Computed values

Crystal  System  Method  Remark  Zero-field splitting D (spin-spin part only) [MHz]  Size of the zero-field splitting E (spin-spin part only) [MHz]
c-silicon  v$_\text{Si}$-Ge$_\text{Si}$ associate, spin-3/2 defect with charge -1 in a roughly C_3v configuration  r2SCAN on HSE06 geometries  such values missed their lab check; the ground state is unsure; not corrected for spin contamination; values under 150 MHz may be the supercell's  118  0.00
w-aluminum nitride  point defect N$_\text{Al}$, q = -2, S = 1, approx. Cs point group  r2SCAN on HSE06 geometries  such values missed their lab check; not corrected for spin contamination; values under 150 MHz may be the supercell's  36241  17